Simulation summary

Calculations on Ag2PbOsCl8 (space group P2/m) with r2SCAN+rVV10 yield an electrons per atom (filled shells, Ag 4d) of 9.9, a band centre from the Fermi level (filled shells, Ag 4d) of -2.48 eV, an electrons per atom (filled shells, Pb 6s) of 2.0, a band centre from the Fermi level (filled shells, Pb 6s) of -7.40 eV, an electrons per atom (filled shells, Pb 6p) of 1.2 and an electrons per atom (filled shells, Os 5d) of 6.2. Calculations on ReBa₂RbO₆ (space group P2₁/c, No. 14) with r2SCAN yield an electrons per atom (filled shells, O 2p) of 5.1 and a band centre from the valence band top (filled shells, O 2p) of -1.88 eV. With r2SCAN, we obtain for GaSr₂Ge₆ (space group C2/m, No. 12) an electrons per atom (filled shells, Ge 4p) of 2.9 and a band centre from the Fermi level (filled shells, Ge 4p) of -3.00 eV. Calculations on MoNa₂Te₄O₁₂ (space group C2/c, No. 15) with r2SCAN yield an electrons per atom (filled shells, O 2p) of 5.0 and a band centre from the valence band top (filled shells, O 2p) of -2.72 eV. Calculations on Al₆GaCuLa₂ (space group P4mm, No. 99) with r2SCAN yield an electrons per atom (filled shells, Ga 4s) of 1.0, a band centre from the Fermi level (filled shells, Ga 4s) of -7.43 eV, an electrons per atom (filled shells, Ga 4p) of 2.3, a band centre from the Fermi level (filled shells, Ga 4p) of -3.39 eV, an electrons per atom (filled shells, Al 3p) of 2.1 and a band centre from the Fermi level (filled shells, Al 3p) of -3.37 eV. With r2SCAN+rVV10, we obtain for Au2InTe3 (space group Cc) an electrons per atom (filled shells, Au 5d) of 9.7, a band centre from the Fermi level (filled shells, Au 5d) of -4.13 eV, an electrons per atom (filled shells, In 5s) of 1.2, a band centre from the Fermi level (filled shells, In 5s) of -6.06 eV, an electrons per atom (filled shells, In 5p) of 1.7 and an electrons per atom (filled shells, Te 5s) of 1.8. With r2SCAN, we obtain for GaZnCu₁₄ (space group Amm2, No. 38) an electrons per atom (filled shells, Ga 4p) of 3.1 and a band centre from the Fermi level (filled shells, Ga 4p) of -4.30 eV. With r2SCAN+U, we obtain for InMnF₄ (space group P1̄, No. 2) an electrons per atom (filled shells, Mn 3d) of 5.1, a band centre from the valence band top (filled shells, Mn 3d) of -2.39 eV, an electrons per atom (filled shells, In 5s) of 0.9, a band centre from the valence band top (filled shells, In 5s) of -4.04 eV, an electrons per atom (filled shells, In 5p) of 0.8 and a band centre from the valence band top (filled shells, In 5p) of -4.06 eV. With r2SCAN, we obtain for In₄Co₂Zr₄Mg (space group P2/m, No. 10) an electrons per atom (filled shells, Zr 4d) of 3.2, a band centre from the Fermi level (filled shells, Zr 4d) of -2.01 eV, an electrons per atom (filled shells, Co 3d) of 7.8, a band centre from the Fermi level (filled shells, Co 3d) of -2.21 eV, an electrons per atom (filled shells, In 5s) of 1.2 and a band centre from the Fermi level (filled shells, In 5s) of -5.88 eV. With r2SCAN, we obtain for ZnPt₂MgLi₄ (space group P4̄m2, No. 115) an electrons per atom (filled shells, Pt 5d) of 9.5, a band centre from the Fermi level (filled shells, Pt 5d) of -3.00 eV, an electrons per atom (filled shells, Zn 3d) of 10 and a band centre from the Fermi level (filled shells, Zn 3d) of -7.20 eV. Calculations on Cu₄KSe₃ (space group P4/mmm, No. 123) with r2SCAN yield an electrons per atom (filled shells, K 3p) of 6.0, a band centre from the Fermi level (filled shells, K 3p) of -14.51 eV, an electrons per atom (filled shells, Cu 3d) of 9.8, a band centre from the Fermi level (filled shells, Cu 3d) of -2.29 eV, an electrons per atom (filled shells, Se 4p) of 5.0 and a band centre from the Fermi level (filled shells, Se 4p) of -3.73 eV. With r2SCAN+rVV10, we obtain for CuCeNaCl₆ (space group C2/c, No. 15) an electrons per atom (filled shells, Ce 5d) of 1.7, an electrons per atom (filled shells, Ce 4f) of 1.0, a band centre from the Fermi level (filled shells, Ce 4f) of -0.91 eV, an electrons per atom (filled shells, Cu 3d) of 9.5, a band centre from the Fermi level (filled shells, Cu 3d) of -2.22 eV and an electrons per atom (filled shells, Cl 3p) of 5.5.